Mo(NH2)Br4 adsorbed on Mo/N-terminated β-Mo2N(001) / RPBE//rev-vdW-DF2 (remark: the same calculation in rev-vdW-DF2 missed its lab check) / formation energy relative to Mo(s), HBr(g), NH₃(g) and H₂(g) -5.25 eV
clean (110) surface of molybdenum, reaction Hf(NMe2)4 → C8H23HfN4* + H* (by C-H scission; Hf(NMe2)4 = tetrakis(dimethylamido)hafnium) at a full inhibitor layer of 3-hexyne (bound by hexyne → C6H9* + ½ H2; 3.3 per nm²), slab cell with a surface area of 1.54 nm² / rev-vdW-DF2//r²SCAN+rVV10 (remark: not checked against measurements) / TS energy relative to separated reactants 1.80 eV / energy barrier with respect to the adsorbed state 2.43 eV / change in transition-state energy due to the inhibitor (inhibited − uninhibited, most favorable site on each) 4.62 eV
beta-Si₃N₄ in P6₃/m, boron–hydrogen complex (B(Si)–Hᵢ), N↑ − N↓ equivalent to 1 μB at q = -1 and 0 μB at q = -2, higher-lying local minimum at q = -2 / HSE06 (remark: one charge is never the lowest (negative U); it has rearranged away from the named sites; the pair isn't bound at some charges) / (-1/-2) CTL above the VBM 3.22 eV / (-1/-2) CTL below the CBM 2.55 eV
the aqueous cleavage of the Si-N bond of Si(NH2)2(OH)-NHSiH3 (a cluster model of silicon nitride) by acid hydrolysis with H3O⁺, 3 further explicit waters, etchant at 1 mol/L, associative path / ωB97M-V/SMD//B3LYP-D4 (remark: this method missed its lab check) / relative free energy ΔG of the adduct INT3 at 25 °C with the separated reactants as reference -26.0 kJ/mol / ΔG(isolated reactants → TS4 with 2 H transfers) at 25 °C -3.8 kJ/mol / ΔG for forming the fourth intermediate, an adduct, from the isolated reactants at 25 °C -72.9 kJ/mol / free energy of TS5 (Si-N bond breaking) at 25 °C with respect to the separated reactants -51.3 kJ/mol / relative free energy of the product complex (PC) at 25 °C, with the sum of the isolated reactants set to zero -102.9 kJ/mol
the reaction Ni(iPr-amd)2(g) + Si2H6(g) → NiSi2(s) + 2 CH3CH(CH3)NC(CH3)NC(CH3)CH3(g) + 4 H2(g), iPr-amd: N,N'-diisopropylacetamidinate / ωB97M(2) with measured sublimation enthalpies and rev-vdW-DF2's formation energy of the solid (remark: the same calculation in ωB97M-V missed its lab check) / ΔrH(298 K) -0.72 eV
zinc blende Si₀.₅Ge₀.₅ in F4̄3m, fluorine–hydrogen complex (Fᵢ–Hᵢ), an ordered alloy, charge 0, C3v symmetry, local vibrational mode: the 5th highest of 5, in a phonon gap / r²SCAN (remark: its lab check passed, but had no case like this) / Δω_harm (²⁸Si→³⁰Si, one Si at 1.70 Å from defect F) -3.6 1/cm
solid Nb(acac)(OMe)3Cl, molecular crystal, space group Pbca, Z = 8 / rev-vdW-DF2 (remark: this method missed its lab check on differences between like compounds; this functional's sublimation energies depend on the pseudopotentials) / energy of sublimation in the static-lattice approximation 124.9 kJ/mol / enthalpy of sublimation at 298 K, estimated as the static sublimation energy minus 2RT 119.9 kJ/mol / crystal dissociation energy into unrelaxed monomers 134.8 kJ/mol / ΔE_intra (crystal conformation → relaxed gas-phase conformation) -9.9 kJ/mol
Ti on Hf's site in a stack of amorphous HfO2 and amorphous SiO2 between TiN(001) electrodes with 1.7 more O per nm², 2.1 Å from the electrode's outermost atomic layer at interface 1 with the amorphous HfO₂, bonded to 1 N plus 6 O, 8.6×10¹³ cm⁻² / PBEsol (remark: one site in one model) / Bader electrons gained by the electrode from the defect -0.17 / charge state of the Ti atom by Bader charge partitioning 2.04 e
wurtzite AlN with In on 12.5% of the cation sites and La on 12.5% of the cation sites, stress-free, one quasi-random Al36In6La6N48 cell / r²SCAN (remark: the same calculation in r2SCAN+rVV10 missed its lab check) / thickness coupling coefficient kt² 6.2 %
gas-phase dissociative ionization e⁻ + CH2=C=O → CO⁺ + CH2 + 2 e⁻, parent molecule: ketene / ωB97M-V//ωB97X-D3(BJ) (remark: unsure, as CCSD(T) disagrees) / Eth (thermochemical, 0 K) 17.62 eV
amorphous indium zinc oxide with an atomic In:Zn ratio of 1:3, Zn atom (bonded to 4 O at 1.96 to 2.13 Å), non-defective cell, melt-quench realization 4 / HSE06 on r²SCAN geometries (remark: such values missed their lab check; a learned potential made the glass) / ⁶⁷Zn quadrupolar coupling constant C_Q 23.7 MHz
Pca2_1 HfO₂ (100) slab in vacuum (6 cation layers), c is the polar axis, O adatoms bound as peroxide, 2 per 25 Å² on each surface / r²SCAN+rVV10 (remark: not checked against measurements) / mean bond length of peroxide O bound to 2 cations (at the surface) 2.12 Å / mean Bader charge of peroxide O bound to 2 cations (at the surface) -0.69 e
cubic Cu₂HfIn in Fm3̄m, geometry optimized at the r²SCAN level / LAK + Boltzmann transport with a constant mean free path (remark: not checked against measurements) / transverse Lorentz-force magnetoresistance Δρ/ρ (mean over three axes, B × MFP = 100 T nm) 0.21 % / transverse Lorentz-force magnetoresistance Δρ/ρ (mean over three axes, B × MFP = 1000 T nm) 11 % / orbital Δρ/ρ (B ∥ I, three-axis average, Bℓ = 100 T nm) 0.28 % / orbital Δρ/ρ (B ∥ I, three-axis average, Bℓ = 1000 T nm) 13 %
pristine (100) surface of TiN, reaction [C5H7O2]* + Ru(PhEt)(Et-chd) → [C5H7O2]Ru(PhEt)* + Et-chd (Ru(PhEt)(Et-chd) = (1-ethyl-1,4-cyclohexadiene)(ethylbenzene)ruthenium) at a full inhibitor layer of acetylacetone (enol) (bound by Hacac → C5H7O2* + ½ H2; 3.4 per nm²), surface cell area 1.78 nm², p = 10 Pa / transition-state theory on optB88-vdW//r²SCAN+rVV10 (remark: not checked against measurements; from a constrained structure, not a true saddle; the final products' energy is unknown; with estimated vibrations) / log10 of the site-normalised net rate (s⁻¹) at 150 °C, parallel reactions not considered -53.5 / log10 of the site-normalised net rate (s⁻¹) at 250 °C, parallel reactions not considered -43.5 / log10 of the site-normalised net rate (s⁻¹) at 350 °C, parallel reactions not considered -36.7
reaction of adsorbed MoF₂ with adsorbed H to form adsorbed MoF and adsorbed HF on the Si-terminated (112) surface of MoSi₂ in the tetragonal structure / harmonic transition-state theory on r²SCAN+rVV10//rev-vdW-DF2 (remark: the same calculation in rev-vdW-DF2 missed its lab check on barriers; the surface itself rearranges) / log10 of the forward rate constant in s⁻¹ at 200 °C, per site at unit coverages 8.5 / log10 of the forward rate constant in s⁻¹ at 300 °C, per site at unit coverages 9.4 / log10 of the forward rate constant in s⁻¹ at 400 °C, per site at unit coverages 10.0 / log10 of the reverse rate coefficient in s⁻¹ per surface site at 300 °C, for unit coverages of the reacting species 6.4
an adatom of Se on free-standing monolayer InSe / dielectric-dependent range-separated hybrid r²SCAN (remark: a charge is only barely stable) / lowest-energy charge state for a mid-gap Fermi level 0.00 e / highest stable charge state 1 e / q_min (stable charge states) -1 e